Simulation summary

Within DFT (r2SCAN), SrPd7Sb2P2 in C2/m, no. 12 is found to have a small-sphere absorption in water over the 400–700 nm range of 23 μm²/μm³ and a small-sphere absorption in water over the 700–1350 nm range of 6.7 μm²/μm³.